orthorhombic ZrTi2 (space group No. 63) | r2SCAN (remark: the magnetic order is undecided) | largest atomic moment: 0.45 μB | magnetisation: 0.00 T | size of the spin polarisation at Fermi level: 0.00 % | lead of parallel spins over the best other order: -1.7 meV per magnetic atom